When monoclinic TiTaV2O8 in P2/m is calculated with DFT-PBEsol, the ρ is 6.052 g/cm^3, the mean distance to the closest neighbouring atom is 1.935 Å, the unit-cell parameter a is 4.617 Å, the b lattice parameter is 2.954 Å, the cell parameter along the c axis is 9.229 Å and the angle between the a and c axes of the conventional cell is 90.48 deg.
We ran MACE-MPA-0 (machine-learned potential) on the (010) facet of monoclinic Ag2CuSn in Pm (11.5 Å film) and found that its γ_surf is 0.6 J/m².
When the (11-20) facet of TiP-type hafnium phosphide (9.1 Å film) is calculated with DFT-r2SCAN, the work function φ is 3.9 eV.
We ran DFT-PBE on substitutional Fe in bcc tantalum (1 in 32) and found that its unit-cell parameter a is 3.302 Å, its average nearest-neighbor distance at the 8-coordinate dopant site is 2.775 Å and its relative change in mean atomic volume is -1.352 %.
When a neutral V vacancy (5-fold site) in HfTiV2O8 in Cm (36-atom cell) is calculated with PBEsol+U, the total magnetic moment per cell is 0.999 μ_B and the max. atomic spin moment m_s is 0.965 μ_B.
We ran DFT-PBEsol on CsCl-type MgPd in Pm-3m and found that its enthalpy of formation is -0.7 eV/atom.
We ran vdW-DF2 on BC8 tin (remark: doubtful) and found that its density of electronic states g(E) within roughly 0.2 eV on either side of the Fermi level is 0.344 states/eV per atom.
We ran DFT-r2SCAN on the (010) facet of monoclinic Ge3SSeTe in Cm (8.0 Å film) (remark: doubtful: it includes the strain energy of another functional's geometry) and found that its γ_surf is 0.2 J/m².
We ran PBE+D3(BJ) on substitutional Ag on the Zn site (site 1 of 2) in rhombohedral ordered Mg0.5Zn0.5Te in R3m (1 in 8) (remark: doubtful) and found that its total magnetic moment per cell is 0.493 μ_B and its max. atomic spin moment m_s is 0.059 μ_B.
We ran GFN1-xTB (tight binding) on monoclinic Al7P3As4 in C2 and found that its volume per atom is 21 Å³ per atom.
We ran DFT-HSE06 on a sheet of HfSTe (remark: doubtful: the step to a band edge, which was taken from another method's bands, may not hold here) and found that its theoretical energy gap is 0.0 eV.
We ran DFT-HSE06 on Br substituting for Se (6-fold site) in a sheet of Sb4SSe2Te3 (1 in 4) (remark: doubtful) and found that its work function φ is 4.4 eV.
We ran DFT-PBEsol on Ta4WC5 in Immm and found that its density of electronic states g(E) within roughly 0.2 eV on either side of the Fermi level is 0.367 states/eV per atom.
When the (11-20) facet of WC-type molybdenum phosphide (6.5 Å film) is calculated with RPBE (remark: doubtful: it includes the strain energy of another functional's geometry), the γ_surf is 2.1 J/m².
When substitutional Ni on the Co site in cubic Fe7Co in Im-3m (1 in 4) is calculated with DFT (LDA), the unit-cell parameter a is 5.512 Å, the average nearest-neighbor distance at the 8-coordinate dopant site is 2.404 Å and the relative change in mean atomic volume is -0.032 %.
We ran DFT-PBEsol on substitutional N on the Si site in trigonal Sn3Ge2Si in P3m1 (1 in 4) and found that its density of electronic states g(E) within roughly 0.4 eV on either side of the Fermi level is 0.188 states/eV per atom.